First-principles data

rutile germanium oxide (space group P42/mnm, no. 136), niobium substitutional on germanium, 1 out of 16 / r2SCAN+rVV10 / net spin moment of the cell: 1 μB / largest spin moment on one atom: 0.541 μB